{"compound": "Ga vacancy near the interface of Si₃N₄ on the polar faces of Al₀.₂₅Ga₀.₇₅N", "system": "interface 1, metal-polar (0001) surface of Al₀.₂₅Ga₀.₇₅N adjoining Si₃N₄: site 3.2 Å within Al₀.₂₅Ga₀.₇₅N, bonded to 4 N", "method": "r²SCAN", "remark": "one site in one model; the same calculation in HSE06 missed its lab check", "Fermi level position above the Al₀.₂₅Ga₀.₇₅N VBM where the stable charge state changes between 0 and -1 [eV]": 1.12, "Fermi level position above the Al₀.₂₅Ga₀.₇₅N VBM where the stable charge state changes between -1 and -2 [eV]": 1.44, "Fermi level position above the Al₀.₂₅Ga₀.₇₅N VBM where the stable charge state changes between -2 and -3 [eV]": 1.90}
{"compound": "interstitial H near the SiO₂/Al₀.₂₅Ga₀.₇₅N interfaces on both polar faces", "system": "0.0 Å into the amorphous SiO2 from interface 2, the N face, (000-1), of Al0.25Ga0.75N against SiO2, bonded to 1 O at charge +1, bonded to 1 N at charge -1", "method": "HSE06", "remark": "one site in one model; the H stays a proton, with its electrons on the stack's own atoms; its depth differs with its charge; this method missed its lab check", "Fermi level position above the Al₀.₂₅Ga₀.₇₅N VBM where the stable charge state changes between +1 and -1 [eV]": 3.11, "depth of the (+1/-1) level below the Al₀.₂₅Ga₀.₇₅N conduction band minimum [eV]": 0.61, "+1/-1 trap level above the valence band edge of amorphous SiO₂ [eV]": 3.97, "CTL (+1/-1) depth below the a-SiO₂ CBM [eV]": 3.50}
{"compound": "Ga on Al's site near the interface of Al2O3 on Al0.25Ga0.75N(0001)", "system": "4.8 Å into the amorphous Al2O3 from interface 1, the Ga face, (0001), of Al0.25Ga0.75N against Al2O3, at a site bonded to 4 O", "method": "TASK", "remark": "one site in one model; the same calculation in HSE06 missed its lab check", "Fermi level position above the Al₀.₂₅Ga₀.₇₅N VBM where the stable charge state changes between 0 and -2 [eV]": 3.50}